Calculated properties

baddeleyite-type HfO<sub>2</sub>, S–F complex (S<sub>O</sub>–F<sub>i</sub>) / hybrid DFT (HSE06) (remark: S_O–F_i can rearrange into a lower defect) / metastable (+1/0) thermodynamic transition level above the valence band edge: 3.26 eV / metastable (+1/0) thermodynamic transition level below the conduction band edge: 2.43 eV / metastable (0/-1) thermodynamic transition level above the valence band edge: 2.22 eV / metastable (0/-1) thermodynamic transition level below the conduction band edge: 3.46 eV